Crystal & Symmetry & Case & Functional & Remark & Result \\
\hline
2×1-reconstructed Ge(100) with both atoms of each dimer terminated by one H apiece & - & SiH4 adsorbed, 1.28 nm² cell, gas at 10 Pa & transition-state theory on rev-vdW-DF2//r2SCAN+rVV10 & not checked against measurements & lg θ$_{eq}$ for molecular adsorption at 250 °C, with no reactions considered -8.4 \\
Ir & Fm$\bar{3}$m & freestanding 0.84-nm-diameter nanowire oriented along the [100] direction, 15 atoms per repeat, 300 K, current along the wire & DFT-r2SCAN & not checked against measurements; the relaxation wasn't fully converged; magnetic here, unlike the bulk, perhaps spuriously; functionals differ widely on its moments; a lower magnetic state may have been missed & ballistic conductance 6.78 G₀; ballistic electrical conductance divided by cross-section area 0.943 ×10¹⁵ S/m²; ratio of ballistic conductance per cross-sectional area to that of the bulk 0.466; (σ/τ)/(σ/τ)_bulk at equal constant τ 0.186; majority-spin ballistic conductance fraction G$_{maj}$/(G$_{maj}$ + G$_{min}$) 42 % \\
wurtzite GaN with Lu on 8.33% of the cation sites & - & (0001) film at -1% biaxial strain, one quasi-random Ga44Lu4N48 cell, lowest unconstrained path found for polarization reversal in 48 formula units & DFT-PBEsol & not checked against measurements & ferroelectric switching barrier 105.2 meV per formula unit \\
TaH$_{2}$ & Fm$\bar{3}$m & r2SCAN structure & LAK & - & ⟨v$_{F}$⟩ 6.27 ×10⁵ m/s \\
InAs & F$\bar{4}$3m & (111) intrinsic stacking fault, under 2% tensile biaxial strain in the plane & DFT-r2SCAN & - & dilatation normal to the fault plane 0.026 Å; −eΔφ across the fault, going toward the cation face (φ = electrostatic potential) 0.040 eV \\
Mo & Im$\bar{3}$m & migration of a substitutional Ti impurity atom into a neighboring V_Mo, 2.73 Å jump with fractional vector 0.5, 0.5, 0.5 & DFT-PBEsol & not checked against measurements & migration barrier 1.13 eV \\
reaction PtSi(s) + Pt(CH3)2(cod)(g) → Pt2Si(s) + 11/2 C(s) + 9/2 CH4(g) & - & cod: 1,5-cyclooctadiene & RPBE//rev-vdW-DF2 & this method missed its lab check, putting depositions too far uphill & electronic energy change of the reaction, ΔE -5.04 eV; free energy of reaction, ΔG$_{r}$, at 200 °C and a partial pressure of 1 bar for each gas -7.47 eV; free energy of reaction, ΔG$_{r}$, at 300 °C and a partial pressure of 1 bar for each gas -7.92 eV; free energy of reaction, ΔG$_{r}$, at 400 °C and a partial pressure of 1 bar for each gas -8.36 eV \\
gas-phase reaction Mn(SiH3)(CO)5 → Mn(SiH3)(CO)4 + CO & - & - & ωB97M(2)//PBE0-D3(BJ) & this method missed its lab check & bond-breaking enthalpy at 298 K 221.1 kJ mol⁻¹ \\
Ca/Zr co-substituted wurtzite AlN with cation-site fractions of 8.33% Ca and 8.33% Zr & - & (0001) film at +2% biaxial strain, one quasi-random Al40Ca4Zr4N48 cell & r2SCAN+rVV10 & not checked against measurements & static k value perpendicular to the c-axis at fixed strain 9.36; static relative permittivity ε$_{r}$ along c at constant strain 11.97 \\
surface decomposition of OSiO* to SiO* + O* on the Al termination of Al$_{3}$Ti(110) & - & - & harmonic transition-state theory on rev-vdW-DF2 & this method missed its lab check on barriers; the surface itself rearranges & log10 k$_{f}$(200 °C) in s⁻¹ 9.6; log10 k$_{f}$(300 °C) in s⁻¹ 10.3; log10 k$_{f}$(400 °C) in s⁻¹ 10.8 \\
clean Si(001)-2×1 with one P atom just underneath the site & - & reaction SiH2Cl2(g) → SiHCl2* + H* (dissociative adsorption) at the two atoms of one dimer (bare Si and bare Si), 2.36 nm² cell & transition-state theory on HSE06-D3(BJ)//r2SCAN+rVV10 & r2SCAN+rVV10 missed its lab check on barriers; its electronic state is in doubt & log10 r (r in s⁻¹ per free site), from the gas phase at 1 Torr and 400 °C 3.5; log10 r (r in s⁻¹ per free site), from the gas phase at 1 Torr and 600 °C 3.0; log10 r (r in s⁻¹ per free site), from the gas phase at 1 Torr and 800 °C 2.7; log10 r (r in s⁻¹ per free site), from the gas phase at 1 Torr and 1000 °C 2.6; log10 of the rate coefficient in s⁻¹ for crossing the barrier out of the adsorbed state at 400 °C 10.5; log10 of the rate coefficient in s⁻¹ for crossing the barrier out of the adsorbed state at 600 °C 10.9 \\
bare Rh(111) surface & - & O atom (bonded to 3 Rh of the surface) of reacted O3 (split into O (on Rh) and O2 (on Rh)), coverage 1.01 per nm² & r2SCAN+rVV10 & other products may be lower & shortest O–Rh_surf bond distance 1.97 Å; longest adsorbate–surface O–Rh bond 1.99 Å; vertical distance above the highest heavy atom of the adsorbate-free surface 1.3 Å \\
amorphous In-Zn oxide (In:Zn = 1:5) & - & Zn atom (bonded to 4 O; 3.01 Å from the defect) at interstitial H (charge -1; as a hydroxyl; nearest metals Zn at 2.4 Å, Zn at 2.4 Å, Zn at 2.6 Å, Zn at 2.8 Å and Zn at 2.9 Å) & DFT-r2SCAN & such values missed their lab check; a learned potential made the glass; it may ionize in a larger cell; metals trap two of the electrons, and in HSE06 such forms are almost never as stable as charge +1; includes a lasting rearrangement of the glass & QCC C_Q for Zn-67 8.7 MHz; EFG tensor asymmetry 0.60 \\
BaTiO$_{3}$(001) thin-film capacitor (polar tetragonal P4mm phase) with Ru-terminated RuAl(001) electrodes at zero bias (short circuit) & - & 17 cation planes thick, ending in BaO, CsCl-type RuAl strained to fit the film, abrupt single-domain model & r2SCAN+rVV10 & not checked against measurements; the electrode is strained by up to 5.9% & through-thickness strain in the middle of the film relative to bulk strained to the same in-plane lattice -0.2 % \\
antipolar orthorhombic (Pbca) ZrO2 with Gd on 3.12% of the cation sites, Sc on 3.12% of the cation sites and compensating vacancies on 1.56% of the O sites & - & stress-free, one quasi-random Zr30GdScO63 cell & DFT-PBEsol & not checked against measurements & energy relative to the polar orthorhombic Pca2_1 phase -6.4 meV per formula unit \\
β-Si3N4(0001) with 6.0 NH2 and 6.0 NH per nm² & - & I atom (no bond to the surface; accepting 3 H bonds from N) of reacted HI (split into I (with no bond to the surface) and H (on N)), coverage 0.67 per nm² & PBEsol ΔSCF on r2SCAN+rVV10 geometries & its lab check passed, but had no case like this; other products may be lower & I 3d5/2 core ionization energy (relative to the vacuum level of the surface with no adsorbate, calibrated using one experimental peak) 621.93 eV \\
monoclinic Ga$_{2}$O$_{3}$ & - & P dopant on a Ga site, tetrahedral Ga site, charge +2, no free-carrier scattering, 1e20 defects/cm³ & PBEsol (partly with r2SCAN force constants) + T-matrix and Boltzmann transport & the same calculation in r2SCAN missed its lab check on dopants that give free carriers; the defect's scattering is probably a little low; the longest shear waves are probably too slow & mean defect-induced phonon scattering rate at 1 THz 0.52 ns⁻¹ \\
interstitial H in amorphous In-Ga-Zn oxide (In:Ga:Zn = 1:1:2) & - & 162-atom sample no. 2, Fermi level at the conduction band minimum, against ½H2 & DFT-HSE06 & a learned potential made the glass; the activation energy is too high, to judge by measurements & E$_{f}$ + E$_{m}$ (lowest formation energy, long-range migration barrier), q = +1 0.35 eV \\
F at a subsurface interstitial site of Si-terminated C54-TiSi$_{2}$(111) & - & axes a < b < c, 1.5 F atoms/nm², most stable site up to 2.15 Å deep & rev-vdW-DF2 & the clean surface is partly reconstructed & lowest of three vibrational eigenfrequencies with only the F atom free to move 210 1/cm; ν$_{mid}$(F) (middle of 3 modes, fixed host) 352 1/cm; F vibrational frequency (highest of three modes, frozen lattice) 462 1/cm \\
K–Nb pair (neutral atoms, isolated) & - & lowest electronic state found, spin-unrestricted & scalar-relativistic ωB97M-V & unlike r2SCAN's & net number of unpaired spins at a separation of 2.4 Å 4; net number of unpaired spins at a separation of 2.6 Å 4 \\
gas-phase oxidative addition RhCp(CO) + H2O → RhHCp(OH)(CO) & - & - & ωB97M-V//ωB97X-D3(BJ) & - & Eckart κ(T) for the highest transition state at T = 100 °C 2.4; Eckart κ(T) for the highest transition state at T = 200 °C 1.7; Eckart κ(T) for the highest transition state at T = 300 °C 1.4; Eckart κ(T) for the highest transition state at T = 400 °C 1.3 \\
gas-phase dissociative electron attachment e⁻ + SiH2(NsBu2) → SiH(NsBu2) + H⁻ & - & - & ωB97M-V//ωB97X-D3(BJ) & not checked against measurements & 0 K thermochemical threshold energy 1.27 eV \\
3C-SiC & F$\bar{4}$3m & Ta dopant on a C site, charge +3, Ta relaxed off the site, like an interstitial beside a vacancy, no free-carrier scattering, 1e20 defects/cm³ & HSE06 (partly with r2SCAN force constants) + T-matrix and Boltzmann transport & the same calculation in r2SCAN missed its lab check on dopants that give free carriers; the defect's scattering is probably a little low & average phonon-defect relaxation rate 1/τ at 2 THz, force-constant change only 0.62 ns⁻¹; average phonon-defect relaxation rate 1/τ at 3 THz, force-constant change only 3.9 ns⁻¹; average phonon-defect relaxation rate 1/τ at 4 THz, force-constant change only 19 ns⁻¹; average phonon-defect relaxation rate 1/τ at 6 THz, force-constant change only 320 ns⁻¹; average phonon-defect relaxation rate 1/τ at 8 THz, force-constant change only 210 ns⁻¹; average phonon-defect relaxation rate 1/τ at 12 THz, force-constant change only 220 ns⁻¹ \\
shorted thin-film capacitor of wurtzite-structured Al$_{0.75}$Y$_{0.25}$N(0001) with Nb-terminated NbN(111) as top and bottom electrodes & - & 8 cation planes thick, ordered alloy with zigzag chains of the rarer cation, rock-salt NbN strained to fit the film, abrupt single-domain model & LDA on r2SCAN+rVV10 geometries & not checked against measurements; the electrode is strained by up to 7.4%; an electrode reconstructed & normal component of the electric field within the film (negative if directed against the polarisation) 1.5 MV/cm \\
PF(ads) → F(ads) + P(ads) on RuSi(110) (CsCl type, Ru/Si termination) & - & - & optB88-vdW//rev-vdW-DF2 & the same calculation in rev-vdW-DF2 missed its lab check & E$_{a}$ from the adsorbed reactant 0.29 eV \\
reaction Ru(Me-amd)(CO)* → Ru(Me-amd)* + CO* on Ru(10-15) & - & Me-amd: N,N'-dimethylacetamidinate & rev-vdW-DF2 & this method missed its lab check & E$_{a}$ from the adsorbed reactant 0.15 eV \\
indium zinc oxide (amorphous, 1 In per 1 Zn) & - & In atom (bonded to 6 O at 2.13 to 2.26 Å), defect-free, quenched sample 2 & r2SCAN with semicore states & such values missed their lab check, which had only other elements; a learned potential made the glass & ¹¹⁵In NMR quadrupolar coupling parameter C_Q -161 MHz \\
a-Al$_{2}$O$_{3}$ slab with 7.2 surface OH per nm² & - & reaction Hf(NO3)4 → Hf(NO3)3* + NO3*, 1.11 nm² cell & r2SCAN+rVV10 & one patch of a glass that a learned potential made; other bonds change too; the slab has a lower form & Hf–O separation at the saddle point for the bond that forms 2.22 Å; O–Al separation at the saddle point for the bond that forms 1.98 Å; shorter of the two scissile hafnium–oxygen bond distances at the transition state 3.31 Å; longer of the two scissile Hf–O bond lengths in the TS geometry 4.01 Å; minimum possible magnitude of the transition state's imaginary frequency 70 1/cm \\
W$_{2}$OsB$_{2}$ & Pnnm & r2SCAN structure, axes c < a < b & LAK & - & G/A (ballistic) across (001) 0.640 ×10¹⁵ S/m²; G/A (ballistic) across (100) 0.441 ×10¹⁵ S/m²; G/A (ballistic) across (010) 0.514 ×10¹⁵ S/m²; G/A (ballistic) across (110) 0.473 ×10¹⁵ S/m²; G/A (ballistic) across (101) 0.606 ×10¹⁵ S/m²; G/A (ballistic) across (011) 0.630 ×10¹⁵ S/m² \\
amorphous Mo3Al & - & melt-quenched & DFT-PBEsol & a learned potential made the glass & typical nearest Al–Al distance 2.67 Å; typical d(Al–nearest Mo) 2.60 Å; typical nearest Mo–Mo distance 2.54 Å \\
10-cation-layer free-standing (110) slab of NaCl-type MgO (Fm-3m) & - & at +2% biaxial strain, bare & r2SCAN+rVV10 & not checked against measurements & ⟨M–O⟩ bond length of 4-coordinated surface O atoms 2.08 Å; average Bader charge on surface O atoms bonded to 4 cations -1.64 e \\
TiSi(210) surface reaction SiH$_{2}$Cl* → SiH$_{2}$* + Cl* (Si-terminated slab, cell edges b < c < a) & - & - & r2SCAN+rVV10//rev-vdW-DF2 & not checked against measurements & reaction energy at infinite separation of the adsorbed species -0.16 eV \\